When the (11-20) surface plane of intermetallic CoAl [P-6m2, no. 187] (t_film = 8.1 Å) is calculated with LDA (remark: doubtful: it includes the strain energy of another functional's geometry), the specific surface energy is 2.4 J m-2.
When Ti substituting for Zr in Cs2ZrI6 [Fm-3m] (1 in 4) is calculated with r2SCAN, the substitution energy is 1.3 eV.
We ran PBEsol on a neutral iridium antisite on the scandium site in intermetallic LaScIr4 [F-43m, no. 216] (calculated in a cell of 24 atoms) and found that its density of states N(E) averaged over approximately EF ± 0.4 eV is 0.860 states/eV per atom.
In the lab, undoped SiC (4H, P63mc) shows a band gap of 3.23 eV (approximate). When a neutral carbon interstitial in 4H-SiC [P6_3mc, no. 186] (calculated in a cell of 72 atoms) is calculated with r2SCAN, the computed largest Eg near the Fermi energy is 0.849 eV and the computed HOMO-LUMO gap is 0.581 eV.
We ran PBE on Mg substituting for Al (site 1 of 2) in Ga2AlSb3 [P3m1] (1 in 6) and found that its substitution energy is 0.2 eV.
We ran rVV10 on a neutral Ti-on-Ta antisite in TiTaRe2 [Fm-3m] (32-atom cell, from the pure elements) (remark: doubtful: it includes the strain energy of another functional's geometry) and found that its formation energy is 0.0 eV.
When the (110) surface plane of intermetallic FeCoNi2 [Pmm2, no. 25] (t_film = 4.1 Å) is calculated with r2SCAN, the density of states N(E) averaged over approximately EF ± 0.2 eV is 0.826 states/eV per atom, the spin polarisation near the Fermi level is -62.37 % and the maximum local spin moment is 3.137 Bohr magnetons.
When the (11-20) surface of In2Ga2PAs3 [R3m] (8.2 Å film) is calculated with r2SCAN, the conduction band minimum below the vacuum level is 3.9 eV.
When the (100) surface of MgSiO3 [C2/m] (15.5 Å film) is calculated with MACE-MPA-0 (machine-learned potential), the specific surface energy is 0.9 J m-2.
When ruthenium-site silver in intermetallic HfRu [Cmmm, no. 65] (-2% (110) epitaxial strain, dopant fraction 1/16) is calculated with PBEsol, the density of states N(E) averaged over approximately EF ± 0.4 eV is 0.357 states/eV per atom.
Experiment gives bulk ZnTe (F-43m) a band gap of 2.3 eV (300 K). We ran PBEsol on the (110) surface of ZnTe [F-43m] (19.7 Å film) and found that its computed minimum direct band gap is 1.335 eV.
We ran LDA on Ti2AgIn [P4mm] and found that its volume per atom is 17 Å³ per atom.